formula  case  theory  remark  barrier height from the adsorbed reactant to the transition state [eV]  reverse activation barrier from the separately adsorbed products [eV]
reaction HCOOH* → HCO* + OH* on Ir(111) precovered with 1.9 (MeCp) per nm²  in-plane cell area 1.61 nm²  rev-vdW-DF2  this method missed its lab check on clean surfaces' barriers  0.31  0.32